Computed values

Formula; Symmetry; Case; Method; Energy difference ΔE with respect to the unstrained lattice [meV atom⁻¹]; Uniaxial tensile stress (negative in compression) [GPa]
K2ZrTiO6 (potassium zirconium titanium oxide); Cm; -0.8% axial strain in the [100] direction; PET-OMAD-S (machine-learned potential); 0.259; -0.781